We ran rev-vdW-DF2 on the band of the Si-O stretch of O bonded to Hf and Si (mixed with the Hf-O stretch of O bonded to Hf and Si; one mode per cell) at the reacting site before the step O-HfBr3* + H → O-HfBr2* + HBr (earlier: HfBr4 binds at O-H and loses Br as HBr) on α-cristobalite SiO2(101) surface with 4.9 single silanol groups per nm² (cell area 1.6 nm²) (remark: such values missed their lab check in r2SCAN+rVV10) and found that its harmonic normal-mode frequency is 993 1/cm.